Task: estimate the DFT-PBEsol result for CsRb5O6 [Imm2].
Answer: mean distance from Rb to its 6 nearest neighbours 2.832 Å